DFT results

Calculations on BaAu<sub>12</sub> (space group C2/m) with OFR2 (remark: doubtful) yield a near-Fermi-level density of states (DOS, window half-width ≈ 0.4 eV) of 0.244 states/eV per atom. With hybrid DFT (HSE06), we obtain for Mo<sub>2</sub>VSnS<sub>8</sub> (space group P3m1) a near-Fermi-level density of states (DOS, window half-width ≈ 0.4 eV) of 0.064 states/eV per atom, a DOS spin polarization near E<sub>F</sub> of 28.47 % and a maximum local spin moment of 1.173 Bohr magnetons.